Simulation summary

r2SCAN meta-GGA run on alpha-Al2O3 (R-3c), Ge on Al's site next to interstitial H, charge -1, C3 symmetry, local vibrational mode: the highest of 2, mainly a stretch of Ge-H finished: fractional contribution of the defect's hydrogen atom to the kinetic energy of the mode = 0.99, polar angle θ of the displacement relative to c (defect H) = 0 deg
TASK run on hydrogen interstitial close to the amorphous HfO2/amorphous InGaZnO4 interface, z = 5.4 Å into a-InGaZnO4 (z = 0 at interface 2), nearest bonded atoms 1 O at q = +1 and 1 O at q = -1 (remark: one site in one model; the H stays a proton, with its electrons on the stack's own atoms; its depth differs with its charge; the same calculation in HSE06 missed its lab check) finished: Hubbard U of the defect level, U_eff, with q = 0 as the middle charge state = -2.61 eV
r²SCAN ΔSCF on r²SCAN+rVV10 geometries run on monoclinic HfO2(-111) hydroxylated to 2.3 bridged and 2.3 terminal OH groups/nm², N atom (in C10H24MoN3; bonded to C and Mo, and to Hf of the surface) of the adsorbed product of the step O-H* + Mo(NtBu)2(NMe2)2 → O-Mo(NtBu)2(NMe2)* + HNMe2, at a coverage of 0.76/nm² (remark: not checked against measurements; the product may have lower forms) finished: core-level N 1s binding-energy shift (relative to N bonded to C and Mo in gaseous Mo(NtBu)2(NMe2)2) = -0.16 eV, initial-state part of the N 1s shift (relative to N bonded to C and Mo in gaseous Mo(NtBu)2(NMe2)2) = 0.85 eV, final-state (screening) part of the N 1s shift (relative to N bonded to C and Mo in gaseous Mo(NtBu)2(NMe2)2) = -1.01 eV
scalar-relativistic r²SCAN run on isolated neutral Nb–Tl atom pair, lowest-energy state found, ratio of the interatomic potential to the unscreened nuclear repulsion (remark: not checked against measurements; lacks spin-orbit coupling, which matters here) finished: screening function φ(1.8 Å) = 0.000408, screening function φ(2 Å) = 0.000166, screening function φ(2.2 Å) = 2.36e-05, screening function φ(2.4 Å) = -5.26e-05, screening function φ(2.6 Å) = -8.97e-05
r²SCAN on r²SCAN+rVV10 geometries run on (101) face of alpha-cristobalite (SiO2) bearing 4.9 silicon-bonded CH3 groups per square nanometer, O atom (in O2; bonded to O, and to C of the surface) of reacted O2 (turned into CH3O2 (with CH3 from the slab, on Si)), at a coverage of 0.61/nm² (remark: other products may be lower) finished: initial-state Bader charge of O (no core hole) = -0.60 e
scalar-relativistic LDA run on an isolated pair of neutral He and Cd atoms, lowest electronic state found, relative to the separate atoms (remark: not checked against measurements) finished: E_int at R = 1.3 Å = 6.329 eV, E_int at R = 1.4 Å = 4.400 eV, E_int at R = 1.5 Å = 3.115 eV, E_int at R = 1.6 Å = 2.238 eV, E_int at R = 1.8 Å = 1.191 eV, E_int at R = 2 Å = 0.643 eV
rev-vdW-DF2 run on SiCl4 adsorbed on the Co(0001) surface finished: length of the longest Cl-Si bond within the adsorbed species = 2.04 Å
HSE06 on r²SCAN geometries run on amorphous Ga2O3, O atom (bonded to 3 Ga; 3.42 Å from the defect) at an O vacancy holding one H (charge -1; as H on metal; the missing O was bonded to 3 Ga; nearest metals Ga at 1.1 Å, Ga at 1.6 Å, Ga at 2.5 Å, Ga at 3.1 Å and Ga at 3.4 Å) (remark: such values missed their lab check; a learned potential made the glass; metals trap two of the electrons, and in HSE06 such forms are almost never as stable as charge +1) finished: nuclear quadrupole coupling constant C_Q of ¹⁷O = 6.14 MHz
scalar-relativistic r²SCAN run on an isolated pair of neutral Ge and Pb atoms, lowest electronic state found, the interaction energy over the bare nuclei's repulsion (remark: not checked against measurements) finished: screening function φ(0.8 Å) = 0.0123, screening function φ(0.9 Å) = 0.00845, screening function φ(1 Å) = 0.00578
r²SCAN molecular dynamics run on dimerized Si(100) (2×1) with a single F chemisorbed on every dimer atom, one impact of a neutral 25 eV Ar atom, incident along the normal, aimed at a point 0.1 Å from the highest atom, which is F, on a line that passes 0.11 Å from F 1.5 Å above the top and 0.60 Å from Si at the top, slab at 0 K, depths below the host's highest atom, negative above it (remark: one trajectory, not a mean) finished: distance of the incident particle from the nearest target atom 88.1 fs into the simulation = 3.15 Å, distance of the incident particle from the nearest target atom 129.5 fs into the simulation = 2.83 Å, distance of the incident particle from the nearest target atom 213.5 fs into the simulation = 3.08 Å, distance of the incident particle from the nearest target atom 294.3 fs into the simulation = 3.09 Å, distance of the incident particle from the nearest target atom 387.3 fs into the simulation = 3.00 Å, distance of the incident particle from the nearest target atom 441.3 fs into the simulation = 3.57 Å
r2SCAN meta-GGA run on low-density amorphous InGaZnO4 (4.75 g/cm³), In atom (bonded to 4 O; to 5 O without the defect; 2.28 Å from the defect) at an O vacancy (charge +2; the missing O was bonded to 2 In and 2 Zn; nearest metals Zn at 1.9 Å, Zn at 2.3 Å, In at 2.3 Å, In at 3.0 Å and Zn at 3.3 Å) (remark: not checked against measurements; a learned potential made the glass; the structure isn't a minimum in HSE06; includes a lasting rearrangement of the glass; without the cell's charged background, about 0.2 eV higher per unit of positive charge; with the core hole its sign may differ) finished: In 1s binding energy shift without final-state effects, relative to the In average in the defect-free film = 0.57 eV, In 1s BE shift (initial state only, same atom, defective minus pristine) = 0.35 eV
rev-vdW-DF2 run on β-phase Si3N4 (0001) surface with areal densities of 6.0 NH2/nm² and 6.0 NH/nm², band of the symmetric C-H stretch of CH2 bonded to two C (mixed with the symmetric C-H stretch of CH3 bonded to C; one mode per cell) at the reacting site after the step N-H* + Si(nPr)Cl3 → N-Si(nPr)Cl2* + HCl, cell covering 1.5 square nanometres (remark: such values missed their lab check in r2SCAN+rVV10; the product may have lower forms) finished: harmonic frequency ω = 2925 1/cm
r²SCAN+SOC + Boltzmann transport run on RuSb (Pnma) (remark: the same calculation in r2SCAN missed its lab check; the mean free path is too short for Boltzmann transport to be reliable) finished: ρa(373 K), phonon-limited = 132 μΩ·cm, ρb(373 K), phonon-limited = 46.6 μΩ·cm, ρc(373 K), phonon-limited = 96.2 μΩ·cm, phonon-limited electrical resistivity at 373 K, averaged over directions = 76.1 μΩ·cm
r²SCAN-D4/SMD//B3LYP-D4 run on the aqueous cleavage of the Si-N bond of Si(OH)3-NHSiH3 (a cluster model of silicon nitride) by water (helped by NH3), 3 further explicit waters, etchant at 1 mol/L, associative path (remark: this method missed its lab check) finished: relative Gibbs energy of the pre-reactive complex (25 °C, separated reactants as zero) = 12.8 kJ/mol, first transition-state free energy referenced to the reactants at infinite separation (silicon–oxygen bond formation, 25 °C) = 55.6 kJ/mol, G_rel of the 1st intermediate (adduct, T = 25 °C, referenced to separated reactants) = 48.1 kJ/mol, Gibbs energy ΔG of the 2nd intermediate (addition complex) relative to the infinitely separated reactants at 25 °C = 35.3 kJ/mol, ΔG(TS3, H transfer) vs. separated reactants at 25 °C = 45.4 kJ/mol, G(INT3, adduct) − G(separated reactants) at 25 °C = 26.6 kJ/mol
LC-ωPBE-D3(BJ)/SMD//B3LYP-D4 with no outer waters run on aqueous speciation reaction [MoO2(OH)2(H2O)] + C2H5NO2 = [MoO2(C2H4NO2)(OH)(H2O)] + H2O, ligand, in any protonation state: glycinate (remark: not checked against measurements, and ωB97M-V/SMD's mean absolute error on binding constants is 8.1 log units) finished: base-10 logarithm of the equilibrium constant at 25 °C = 3.9
r²SCAN on r²SCAN+rVV10 geometries run on bare Ru(0001), N atom (in C8H24N4Ta; bonded to 2 C and Ta; N-C 1.44 Å, N-Ta 2.07 Å) of reacted Ta(NMe2)5 (split into C8H24N4Ta (on Ru) and C2H6N (on Ru)), coverage 0.99 per nm² (remark: other products may be lower; the hole is probably overscreened in this small cell; a charge-transfer final state, so the main line may lie higher) finished: Q_Bader of N (final state, incl. core-hole charge) = -1.19 e, Bader electrons gained by the adsorbate upon core-hole creation (overestimates the charge transfer) = 0.84
ωB97M-V//PBE0-D3(BJ) run on the gas-phase reaction CBr → C + Br finished: bond dissociation enthalpy at 298 K = 323.2 kJ/mol, Gibbs free energy of reaction at 298 K and 1 bar = 293 kJ/mol, Gibbs free energy of reaction at 500 K and 1 bar = 273 kJ/mol, Gibbs free energy of reaction at 700 K and 1 bar = 252 kJ/mol
ωB97M-V/SMD//B3LYP-D4 run on first transition state in the aqueous cleavage of the Si-N bond of Si(NHSiH3)(OSiH3)(OH)-NHSiH3 (a cluster model of silicon oxynitride) by OH⁻, 3 further explicit waters, etchant at 1 mol/L, associative path; at this point: Si-O forms finished: Wiberg bond order (WBO) of the silicon–nitrogen bond to the leaving group = 0.76, intrinsic atomic orbital (IAO) charge on the Si center = 1.82 e, net atomic charge of the leaving N from IAO population analysis = -1.19 e, Wiberg bond order of the Si–O bond being formed = 0.12
ωB97M-V//ωB97X-D3(BJ) run on gas-phase dissociative electron attachment e⁻ + SnMe3(OSiMe3) → SnMe3⁻ + OSiMe3 (remark: not checked against measurements) finished: Eth (thermochemical, 0 K) = 2.78 eV
harmonic transition-state theory on r²SCAN+rVV10//rev-vdW-DF2 run on AlH(CH3)2(a) → Al(CH3)2(a) + H(a) on NiAl(110)-Al/Ni (remark: the same calculation in rev-vdW-DF2 missed its lab check on barriers) finished: log10 of the forward rate coefficient in s⁻¹ at 200 °C = 13.0, log10 of the forward rate coefficient in s⁻¹ at 300 °C = 13.1, log10 of the forward rate coefficient in s⁻¹ at 400 °C = 13.1, base-10 logarithm of the per-site reverse rate constant in s⁻¹ at 300 °C and unit coverages = 11.3, log10 of the fraction of gas-phase collisions with the surface that lead to reaction at 300 °C = 0.0
r²SCAN+rVV10 run on monolayer 2H-WS2:V (free-standing), V on the W site with an adjacent vacancy of S finished: thermodynamically stable charge state with the Fermi level at mid-gap = -1 e
HSE06 hybrid DFT run on HfZrO4 (HZO) (Pc), point defect La_Hf, polar orthorhombic phase, Hf and Zr in alternate (001) planes, charge 0, spin 1/2, about C1 symmetry, nucleus: O with 2 Hf at 2.13 to 2.20 Å, 1 Zr at 2.27 Å and 1 O at 2.28 Å, with the most spin (remark: a lower, rearranged state exists; the defect's images may have set the spin's place) finished: isotropic part of the ¹⁷O hyperfine tensor = -58.3 MHz, anisotropic ¹⁷O hyperfine coupling constant b (A∥ = a + 2b) = -89.4 MHz, ¹⁷O CQ = -8.65 MHz, electric field gradient asymmetry parameter = 0.05, net unpaired spin inside the atomic Voronoi polyhedron = 0.562 electrons, net s-electron spin within the atom's projector augmented-wave sphere = 0.011 electrons
ωB97M-V//ωB97X-D3(BJ) run on the gas-phase dissociation GaF2Cl⁺ → GaFCl⁺ + F (remark: not checked against measurements) finished: reaction energy for dissociation at 0 K = 1.54 eV
transition-state theory on r²SCAN+rVV10 run on clean Cu(111), reaction Hf(NMe2)4 → Hf(NMe2)3* + NMe2* (Hf(NMe2)4 = tetrakis(dimethylamido)hafnium) at a full inhibitor layer of 1,3-dimethylimidazol-2-ylidene (bound by IMe → C5H7N2* + ½ H2; 3.4 per nm²), at a gas pressure of 10 Pa, in a 1.48 nm² simulation cell (remark: not checked against measurements; from a constrained structure, not a true saddle; the inhibitors move aside, over an unknown barrier; with estimated vibrations) finished: log10 of the pre-exponential factor for the reaction from the adsorbed state in s⁻¹ at 250 °C = 9.9, log10 of the forward rate constant from the adsorbed state (s⁻¹) at 250 °C = -26.0
r2SCAN meta-GGA run on non-crystalline In–Ga–Zn oxide with [In]:[Ga]:[Zn] = 1:3:2, Zn atom (neighbours O at 1.92, 1.95 and 2.33 Å; H at 1.65 Å; nearest metal Zn at 2.90 Å; 1.65 Å from the defect) at an O vacancy holding one H (charge 0; as H on metal; the missing O was bonded to 1 In, 1 Ga and 1 Zn; nearest metals Zn at 1.8 Å, Ga at 1.8 Å, In at 2.5 Å, Ga at 3.1 Å and Zn at 3.2 Å) (remark: not checked against measurements; a learned potential made the glass; the isotropic part lacks core polarization; this form is never the stable one in HSE06) finished: Fermi contact term a_iso for ⁶⁷Zn = -11.0 MHz, smallest-magnitude ⁶⁷Zn A-tensor principal component = -4.0 MHz, ⁶⁷Zn HFC tensor principal value of intermediate magnitude = -13.1 MHz, largest-magnitude principal value of the ⁶⁷Zn hyperfine tensor = -15.9 MHz
r²SCAN with semicore states run on non-crystalline In–Ga–Zn oxide with [In]:[Ga]:[Zn] = 1:1:4, Zn atom (bonded to 4 O at 1.89 to 2.04 Å), pristine structure from quench run 1 (remark: such values missed their lab check; a learned potential made the glass) finished: ⁶⁷Zn NQCC (C_Q) = 38.4 MHz
RPBE//rev-vdW-DF2 run on N-adatom-covered C49-TiSi2(021) (Si-terminated, axes a < c < b), 1.36 nm² of surface per periodic cell (remark: not checked against measurements; the surface itself rearranges) finished: integral formation energy per adsorbate at 9.6 nm⁻², referred to gaseous N2 = -0.49 eV
rev-vdW-DF2 run on SiCl2I(a) → SiClI(a) + Cl(a) on NiSi(111)-Ni/Si finished: stretched Cl-Si bond length in the TS geometry (bond breaking) = 2.86 Å, magnitude of the imaginary frequency at the transition state in the rigid-slab approximation = 44 1/cm, transition-state net Bader charge of the adsorbate = -0.45 e, zero-point energy correction to the forward activation energy = -0.01 eV
harmonic transition-state theory on r²SCAN+rVV10//rev-vdW-DF2 run on H-transfer step from adsorbed CH4 to the Mo(110) surface, CH4* → CH3* + H* (remark: the same calculation in rev-vdW-DF2 missed its lab check on barriers) finished: log10 of the forward rate coefficient in s⁻¹ at 200 °C = 4.5, log10 of the forward rate coefficient in s⁻¹ at 300 °C = 5.4, log10 of the forward rate coefficient in s⁻¹ at 400 °C = 6.0, base-10 logarithm of the per-site reverse rate constant in s⁻¹ at 300 °C and unit coverages = -0.6, log10 of the fraction of gas-phase collisions with the surface that lead to reaction at 300 °C = -5.5
ωB97M-V//r²SCAN+rVV10 run on HfCp(NMe2)3 adsorbed on hydroxylated hexagonal La2O3(0001), with 10.0 OH per nm², coverage 0.83 per nm², intact (remark: not checked against measurements; one of several forms of this termination; the surface is metastable, as it has a lower form) finished: E_slab+ads − E_slab − E_ads,free = -1.43 eV
PBEsol (partly with r²SCAN force constants) + T-matrix and Boltzmann transport run on cubic boron arsenide, point defect Be_B, q = -1, without phonon-carrier scattering (remark: the same calculation in r2SCAN missed its lab check on dopants that give free carriers) finished: defect concentration at which κ_latt(300 K) is 10% below its defect-free value = 1.8e+18 per cm³, defect concentration at which κ_latt(300 K) is 50% below its defect-free value = 2e+19 per cm³
RPBE//r²SCAN+rVV10 run on β-ZrF4 (100) surface, reaction Zr(THF)* + THF(g) → Zr(THF)2* at a top Zr atom (originally bonded to 6 F), simulation cell with a 1.54 nm² cross-section parallel to the surface (remark: not checked against measurements) finished: ligand uptake energy (negative = exothermic) = 0.41 eV